wolframite indium niobate | HSE06 with spin-orbit coupling where it matters, at 300 K | m*_DOS,e (HSE06): 2.48 m_0
SrZnPF (No. 129) | HSE06 with spin-orbit coupling where it matters, at 300 K | m*_DOS,e (HSE06): 0.39 m_0
AgIn2PSe2 (I-4m2) | HSE06 with spin-orbit coupling where it matters, at 300 K | m*_DOS,e (HSE06): 0.09 m_0
ZnGa4As4S (No. 160) | HSE06 with spin-orbit coupling where it matters, at 300 K | m*_DOS,e (HSE06): 0.09 m_0
CuGa3As2Te2 (No. 115) | HSE06 with spin-orbit coupling where it matters, at 300 K | m*_DOS,e (HSE06): 0.12 m_0
Sr2Zn3O5 (No. 38), carriers: both | HSE06 with spin-orbit coupling where it matters, at 300 K | m*_DOS,e (HSE06): 0.35 m_0 | valence-band DOS effective mass m_d* from HSE06: 9.28 m_0
K6Ti2O7 (No. 14), carriers: electrons | HSE06 with spin-orbit coupling where it matters, at 300 K | m*_DOS,e (HSE06): 0.58 m_0
kesterite-type CZTSe | HSE06 with spin-orbit coupling where it matters, at 300 K | m*_DOS,e (HSE06): 0.10 m_0
molybdenum oxytrifluoride (No. 63) | HSE06 with spin-orbit coupling where it matters, at 300 K (remark: without spin-orbit coupling) | m*_DOS,e (HSE06): 2.57 m_0
AgZn2InTe4 (No. 82), carriers: electrons | HSE06 with spin-orbit coupling where it matters, at 300 K | m*_DOS,e (HSE06): 0.10 m_0
BaGa2As2O7 (No. 155) | HSE06 with spin-orbit coupling where it matters, at 300 K | m*_DOS,e (HSE06): 5.07 m_0
Tl2HgSnS4 (I-42m) | HSE06 with spin-orbit coupling where it matters, at 300 K | m*_DOS,e (HSE06): 0.55 m_0
In3AsS6 (No. 2) | HSE06 with spin-orbit coupling where it matters, at 300 K | m*_DOS,e (HSE06): 0.44 m_0
orthorhombic zinc tin nitride (No. 33) | HSE06 with spin-orbit coupling where it matters, at 300 K | m*_DOS,e (HSE06): 0.12 m_0
Cu2ZnGeTe2S2 (No. 5) | HSE06 with spin-orbit coupling where it matters, at 300 K | m*_DOS,e (HSE06): 0.25 m_0
HgGa4As4S (No. 160) | HSE06 with spin-orbit coupling where it matters, at 300 K | m*_DOS,e (HSE06): 0.07 m_0
CuAl3As2Se2 (No. 115) | HSE06 with spin-orbit coupling where it matters, at 300 K | m*_DOS,e (HSE06): 0.80 m_0
stannite Ag2CdGeSe4 (I-42m) | HSE06 with spin-orbit coupling where it matters, at 300 K | m*_DOS,e (HSE06): 0.10 m_0
InSnBr3 (R3c) | HSE06 with spin-orbit coupling where it matters, at 300 K | m*_DOS,e (HSE06): 0.85 m_0
cesium hexafluoroantimonate (No. 148) | HSE06 with spin-orbit coupling where it matters, at 300 K | m*_DOS,e (HSE06): 0.88 m_0
AgCd2GaSe4 (No. 8) | HSE06 with spin-orbit coupling where it matters, at 300 K | m*_DOS,e (HSE06): 0.12 m_0
Ba2GeAs2 (No. 14) | HSE06 with spin-orbit coupling where it matters, at 300 K | m*_DOS,e (HSE06): 1.60 m_0
chalcopyrite BeSnAs2, carriers: electrons | HSE06 with spin-orbit coupling where it matters, at 300 K | m*_DOS,e (HSE06): 0.69 m_0
Tl2CdSnS4 (I-42m) | HSE06 with spin-orbit coupling where it matters, at 300 K | m*_DOS,e (HSE06): 0.46 m_0
AgZn2InS4 (No. 121) | HSE06 with spin-orbit coupling where it matters, at 300 K | m*_DOS,e (HSE06): 0.19 m_0
BaInGeF (No. 156) | HSE06 with spin-orbit coupling where it matters, at 300 K | m*_DOS,e (HSE06): 0.19 m_0
lithium scandium tungstate (No. 15), carriers: electrons | HSE06 with spin-orbit coupling where it matters, at 300 K | m*_DOS,e (HSE06): 4.23 m_0
In2GeTe (I-42d) | HSE06 with spin-orbit coupling where it matters, at 300 K | m*_DOS,e (HSE06): 0.02 m_0
CuGa2AsTe2 (No. 119) | HSE06 with spin-orbit coupling where it matters, at 300 K | m*_DOS,e (HSE06): 0.08 m_0
Ag2ZnSnS4 (I-4) | HSE06 with spin-orbit coupling where it matters, at 300 K | m*_DOS,e (HSE06): 0.19 m_0
CdAlSbS (No. 31) | HSE06 with spin-orbit coupling where it matters, at 300 K | m*_DOS,e (HSE06): 0.15 m_0
Ga4GeSb2Te (No. 121) | HSE06 with spin-orbit coupling where it matters, at 300 K | m*_DOS,e (HSE06): 0.09 m_0